Simulation summary

According to r2SCAN+rVV10, Al2Me6 adsorbed on bare Cu(111) (not dissociated, surface concentration 1.14E14 cm-2) (remark: this method missed its lab check) has an adsorption energy (negative if bound) of -0.75 eV.
At the r2SCAN+rVV10 level, Hf$_{0.5}$Zr$_{0.5}$O$_2$ (polar orthorhombic Pca2₁) doped with Ga on 18.8% of the cation sublattice and charge-balanced by vacancies on 4.69% of O sites (stress-free, one Hf$_{13}$Zr$_{13}$Ga$_6$O$_{61}$ SQS, homogeneous ferroelectric reversal, oxygen shifting across the cation planes via the Pbcm phase) shows a mean anion shift relative to the cation sublattice of 0.911 Å and an effective charge per anion over the polarisation reversal path of -2.01 e.
At the r2SCAN+rVV10 level, single Mo atom on suspended graphene with a hexavacancy (one C6 ring missing) whose 6 rim atoms are each saturated with one H (where the atom settles on the sheet) (remark: this method missed its lab check) shows an atom–sheet distance, measured from the sheet's mid-plane of 1.88 Å.
According to HSE06 hybrid DFT, interstitial Fe in α-quartz SiO2 (P3221) (charge +1, spin 3/2, about C2 symmetry) has a N↑ − N↓ summed over all Fe atoms of 2.91 electrons, a N↑ − N↓ summed over all O atoms of 0.10 electrons and a N↑ − N↓ summed over all Si atoms of -0.01 electrons.
According to r2SCAN+rVV10+SOC, Na on W's site in free-standing monolayer 2H-WSe2 (remark: such values missed their lab check) has an ε(1-/2-) − E$_v$ of 1.57 eV, an E$_c$ − ε(1-/2-) of -0.16 eV and a CTL (-1/-2) w.r.t. vacuum of -3.51 eV.
According to r2SCAN meta-GGA, Hf$_{0.5}$Zr$_{0.5}$O$_2$ (polar orthorhombic Pca2₁) doped with Ba on 3.12% of the cation sublattice and charge-balanced by vacancies on 1.56% of O sites (fully relaxed, single Zr$_{16}$Hf$_{15}$BaO$_{63}$ SQS) (remark: not checked against measurements) has a calculated bandgap (counting any defect levels) of 4.33 eV.
According to scalar-relativistic PBE0, an isolated neutral Ca–Tl atom pair (lowest electronic state found, relative to the separated-atom limit) (remark: not checked against measurements) has a pair interaction energy at an interatomic distance of 0.7 Å of 735.5 eV, a pair interaction energy at an interatomic distance of 0.8 Å of 443.9 eV and a pair interaction energy at an interatomic distance of 0.9 Å of 279.4 eV.
At the r2SCAN on r2SCAN+rVV10 geometries level, reacted CF2 (split into CF (on Al) and F (on Al)) on clean Al(111) (surface coverage 0.91 nm⁻²) (remark: other products may be lower) shows a work function Φ of the adsorbate/substrate system of 4.79 eV.
At the rev-vdW-DF2 level, Ru(C$_2$H$_5$)_ads → Ru_ads + C$_2$H$_5$_ads on ruthenium (10-11) (remark: this method puts whole depositions too far uphill) shows a reaction energy with each species adsorbed separately of 0.06 eV.
According to r2SCAN+rVV10, the reaction SiMe3Cl → C3H8ClSi* + H* (by C-H scission, with the H going to the surface's N; SiMe3Cl = chlorotrimethylsilane) on clean TiN(100) surface (1.16 nm² surface unit cell) (remark: its electronic state is in doubt) has a H–N separation at the saddle point for the bond that forms of 1.26 Å, a C–H separation at the saddle point for the bond that breaks of 1.53 Å and a minimum possible magnitude of the transition state's imaginary frequency of 1246 1/cm.
According to RPBE on r2SCAN geometries, one impact of a neutral 25 eV Ar atom on (100)-oriented Si$_{0.5}$Ge$_{0.5}$ (2×1 surface reconstruction, termination of 1 Cl/dimer atom) (incident along the normal, on a line that passes 0.53 Å from Cl 2.0 Å above the top and 1.22 Å from Ge at the top, slab at 0 K) (remark: not checked against measurements; one trajectory, not a mean) has a ΔE from the pre-impact slab and free projectile to the relaxed slab and everything that left it, at rest of 4.30 eV.
According to ωB97M-V/SMD//B3LYP-D4 with no outer waters, aqueous [MoO(NH3)(OH)3(H2O)] (distorted octahedral, doublet) has a HOMO energy of -8.792 eV, a lowest virtual orbital energy ε$_L$ (possibly a diffuse state) of 0.265 eV, a solvation energy from a continuum solvent model of -157.4 kJ/mol and a molecular dipole moment of 12.50 D.
According to r2SCAN meta-GGA, an O atom (neighbours Ga at 1.84 Å (which has 3 O), Ga at 1.94 Å (5 O), Ga at 1.99 Å (6 O); 2.9 Å from the defect) at an O vacancy (charge +1; the missing O was bonded to 3 Ga; nearest metals Ga at 1.6 Å, Ga at 1.9 Å, Ga at 2.3 Å, Ga at 3.0 Å and Ga at 3.7 Å) in amorphous Ga2O3 (remark: a learned potential made the glass; this form is never the stable one in HSE06) has a s-orbital spin population in the atom's PAW sphere of 0.005 electrons and an atomic p spin population (PAW sphere) of 0.051 electrons.
At the r2SCAN-D4//ωB97X-D3(BJ) level, the gas-phase dissociation SnMe3(GeH3) → SnMe3 + GeH3 (remark: not checked against measurements) shows an energy required to break the bond at T = 0 K of 2.64 eV.
At the r2SCAN-D4/SMD//B3LYP-D4 level, the aqueous reaction Si(NH$_2$)$_2$(OH)-NHSiH$_3$ + H$_3$PO$_4$ + H$_3$O⁺ (Si–N cleavage, silicon nitride cluster model) (associative mechanism, 3 additional explicit waters, preformed etchant complex at 1 mol/L) (remark: this method missed its lab check) shows an Int3 adduct free energy vs. free reactants (25 °C) of -79.2 kJ/mol and a G$_{rel}$ of the product complex (25 °C, reference: infinitely separated reactants) of -146.2 kJ/mol.
According to r2SCAN-D4//PBE0-D3(BJ), the gas-phase reaction S(NEtMe)2 → SH(NEtMe) + MeN=CHMe (remark: not checked against measurements) has a reaction enthalpy at 298 K of 39.0 kJ/mol.